First-principles data

Compound, Space group, System, Theory, Calculated band gap [eV]
SrAgSi3, I4mm, constrained to the SrAgGe3 lattice, HSE06, 0.0